| compound | symmetry | method | result |
|---|---|---|---|
| C<sub>12</sub>H<sub>12</sub>Cu<sub>2</sub>N<sub>2</sub>O<sub>10</sub> | P-1 | r²SCAN+rVV10 | hole effective mass at 15° from the b axis 0.60 m₀; hole effective mass at 17 degrees from the direction perpendicular to the bc plane 1.9 m₀ |
| RbKNa2Te2 | P4mm | r²SCAN+rVV10 | electron density-of-states effective mass 0.25 m₀; N<sub>C</sub> (300 K) 3.1e+18 cm^-3; energy difference between the first and second conduction bands 1.06 eV; effective hole mass 1.6 m₀; valence band DOS mass 5.2 m₀; N<sub>V</sub> (300 K) 3e+20 cm^-3 |
| Ca<sub>3</sub>Zn<sub>8</sub>In | R3m | r²SCAN | bare intraband plasma frequency ħω_p 4.44 eV; lowest of the three principal unscreened plasma energies 4.33 eV; lowest bulk plasmon energy 11.71 eV; −Re(ε)/Im(ε) at a wavelength of 633 nm 1.0; absorptance averaged over the solar spectrum in the opaque limit 22 %; daylight transmittance of a 10 nm film 18 % |
| CaPdTeO<sub>6</sub> | P-31c | r²SCAN | bulk modulus K 113 GPa |